Calculated properties

Compound & System & Theory & Remark & E_B(Ga 2p3/2) (adsorbate-free surface E_vac = 0, calibrated to one experimental line) [eV] \\
\hline
bare a-InGaZnO4 & surface Ga atom (bonded to 3 O, and to N of the adsorbate; 1.1 Å below the adsorbate-free surface's top heavy atom) beside reacted SiH3(NiPr2) (split into C6H16NSi (on Ga and O) and H (on Zn)), coverage 0.86 per nm² & PBEsol ΔSCF on r2SCAN+rVV10 geometries & its lab check passed, but had no case like this; one small patch, and a learned potential made the glass; its calibration, in a metal, may not carry over; other products may be lower & 1123.75 \\